Calculated properties

tetragonal AlMnV<sub>4</sub> (space group P4/mmm, No. 123), zirconium incorporated on the vanadium sublattice (next to 4 Al, 1 Mn and 9 V), site fraction 1/16
functional: HSE06
average DOS within approximately ±0.4 eV of the Fermi level: 0.650 states/eV per atom